Q: What does r²SCAN give for Zr2Rh2BiAs (Pm)?
A: The energy of formation is -0.97 eV/atom.

Task: estimate the r²SCAN result for TlAgZrSeS2 (P21/m).
Answer: energy of formation -1.06 eV/atom

Task: estimate the r2SCAN+rVV10 result for IrCa6Te2 (P-62m).
Answer: energy of formation -0.90 eV/atom

Task: estimate the r2SCAN+rVV10 result for TlScSe2 (P63/mmc).
Answer: energy of formation -1.46 eV/atom

Q: What does r²SCAN give for RhAu6Zn12 (R-3m)?
A: The energy of formation is -0.16 eV/atom.

Q: What does r2SCAN+rVV10 give for AmI3 (R-3)?
A: The energy of formation is -1.33 eV/atom.

Q: What does r²SCAN give for ZrPdGa2 (Pnma)?
A: The energy of formation is -0.73 eV/atom.

Q: What does r²SCAN give for ZnAu3Pd6 (P21/m)?
A: The energy of formation is -0.20 eV/atom.

Task: estimate the r²SCAN result for Ti5TaPt2 (P-4m2).
Answer: energy of formation -0.67 eV/atom

Task: estimate the r²SCAN result for Pt4YSrSi4 (P4mm).
Answer: energy of formation -1.07 eV/atom

Task: estimate the r²SCAN result for Heusler InAu2Gd.
Answer: energy of formation -0.74 eV/atom

Q: What does r2SCAN+U give for CoPuO4 (Cmmm)?
A: The energy of formation is -2.28 eV/atom.

Q: What does r²SCAN give for HgBaCsF6 (Imma)?
A: The energy of formation is -2.65 eV/atom.

Q: What does r2SCAN+rVV10 give for CuGdBaSe2S (Cmcm)?
A: The energy of formation is -1.90 eV/atom.

Task: estimate the r²SCAN result for La2Th2S7 (Imm2).
Answer: energy of formation -2.38 eV/atom

Q: What does r2SCAN+U give for K3PaNp2O9 (C2)?
A: The energy of formation is -3.11 eV/atom.

Task: estimate the r²SCAN result for MnZr3Hf3Te2 (P-62m).
Answer: energy of formation -0.42 eV/atom

Q: What does r²SCAN give for ZrNi4Al (F-43m)?
A: The energy of formation is -0.47 eV/atom.

Task: estimate the r2SCAN+rVV10 result for PuTlKBr6 (P-31c).
Answer: energy of formation -1.53 eV/atom

Task: estimate the r²SCAN result for Zn2IrLa2 (C2/m).
Answer: energy of formation -0.55 eV/atom

Task: estimate the r²SCAN result for GaZnHf (Imma).
Answer: energy of formation -0.41 eV/atom

Task: estimate the r2SCAN+rVV10 result for GaY8P3Te4 (R-3m).
Answer: energy of formation -1.66 eV/atom

Q: What does r²SCAN give for La2Co3 (Fdd2)?
A: The energy of formation is 0.06 eV/atom.

Task: estimate the r²SCAN result for Ba3Ag9In2 (Immm).
Answer: energy of formation -0.23 eV/atom